Computed values

compound  system  functional  remark  result
amorphous SiO2 with 4.1×10¹⁴ OH/cm²  tris(cyclopentadienyl)lanthanum adsorbed on a full inhibitor layer of (dimethylamino)trimethylsilane (bound by SiMe3(NMe2) + H* → SiC3H9* + C2H7N; 2.8 per nm²), 1.45 nm² of surface per supercell  r²SCAN+rVV10  one patch of a glass that a learned potential made; the slab has a lower form  minimum interatomic distance between La of the adsorbed molecule and H of the inhibitor layer 2.74 angstrom; z(La, precursor) − z(top heavy atom, undisturbed layer) 1.7 angstrom; q_Bader of the adsorbed molecule 0.01 e
clean W(110)  MoCl5 adsorbed on a full inhibitor layer of octylphosphonic acid (bound by OctPO3H2 → PC8H18O3* + ½ H2; 5.4 per nm²), 1.48 nm² slab cell, gas phase at 10 Pa  transition-state theory on r²SCAN+rVV10  not checked against measurements; each molecule is taken to wait as the bound ion; the adsorbed precursor is ionized, so this holds only at about one per cell; with estimated vibrations  log₁₀ of the equilibrium fractional surface coverage of the undissociated molecule at 400 °C, reactions excluded -1.1
amorphous HfO2 with 6.7×10¹⁴ OH/cm²  reaction [C2H4S2]H* + HfCl4 → [C2H4S2]HfCl3* + HCl at a full inhibitor layer of 1,2-ethanedithiol (bound by ethanedithiol + OH* → C2H5S2* + H2O; 3.3 per nm²), less one molecule per cell,, 1.19 nm² slab cell, gas phase at 10 Pa  transition-state theory on optB88-vdW//r²SCAN+rVV10  not checked against measurements; one patch of a glass that a learned potential made; with estimated vibrations  log₁₀ of the net reaction rate per surface site (s⁻¹) at 150 °C, side reactions ignored -0.4; log₁₀ of the net reaction rate per surface site (s⁻¹) at 250 °C, side reactions ignored 1.6; log₁₀ of the net reaction rate per surface site (s⁻¹) at 350 °C, side reactions ignored 1.4
clean (100) surface of TiN  reaction C2H5* + H2 → C2H6 + H* at a full inhibitor layer of iodoethane (bound by EtI → C2H5* + I*; 1.7 per nm²), 1.78 nm² of surface per supercell  r²SCAN+rVV10  this method missed its lab check on layers' densities and losses  reaction barrier from the adsorbed state 0.70 eV; ETS relative to the separated reactants 0.41 eV; energy of the adsorbed products relative to the separated reactants -0.59 eV; ΔE, separated reactants → separated products -0.04 eV; byproduct desorption energy, E_des 0.55 eV
Mo native oxide, modeled as a-MoO3 with 4.1 OH/nm²  reaction [C2H3O2]* + MoO2Cl2 → Cl* + [C2H3O2]MoO2Cl* at a full inhibitor layer of acetic acid (bound by AcOH + OH* → C2H3O2* + H2O; 4.1 per nm²), 1.46 nm² of surface per supercell  HSE06-D3(BJ)//r²SCAN+rVV10  not checked against measurements; a structure isn't fully relaxed; from a constrained structure, not a true saddle; one patch of a glass that a learned potential made; the reference layer relaxed to a lower form  ETS relative to the separated reactants 0.24 eV; reaction barrier from the adsorbed state 1.00 eV
clean Cu(111)  bis(cyclopentadienyl)dimethylhafnium adsorbed on a full inhibitor layer of acetylacetone (enol) (bound by Hacac → C5H7O2* + ½ H2; 2.7 per nm²), less one molecule per cell,, 1.48 nm² slab cell, gas phase at 10 Pa  transition-state theory on optB88-vdW//r²SCAN+rVV10  not checked against measurements; with estimated vibrations  log₁₀ of the equilibrium fractional surface coverage of the undissociated molecule at 250 °C, reactions excluded -3.8
clean Ru(0001)  reaction Ru(tmm)(CO)3 → Ru(tmm)(CO)2* + CO* (Ru(tmm)(CO)3 = tricarbonyl(trimethylenemethane)ruthenium) at a full inhibitor layer of benzenethiol (bound by PhSH → C6H5S* + ½ H2; 1.9 per nm²), 1.57 nm² of surface per supercell  rev-vdW-DF2//r²SCAN+rVV10  not checked against measurements; the inhibitors move aside, over an unknown barrier; the top may be a constrained point on the way into the layer  ETS relative to the separated reactants 0.32 eV; change in transition-state energy on inhibition, inhibited minus uninhibited, most favourable site on each surface 3.65 eV
amorphous Si3N4 with surface densities of 4.3 NH2 and 4.3 NH per nm²  tetrakis(dimethylamido)hafnium adsorbed on a full inhibitor layer of 1,2-ethanedithiol (bound by ethanedithiol + NH2* → C2H5S2* + NH3; 3.4 per nm²), 1.16 nm² of surface per supercell  r²SCAN+rVV10  not checked against measurements; one patch of a glass that a learned potential made; the reference layer relaxed to a lower form; the slab has a lower form  molecular ΔE_ads (negative for binding) -0.81 eV